EuHCl in P4/nmm by DFT-r2SCAN => atomic volume 18.6 Å3/atom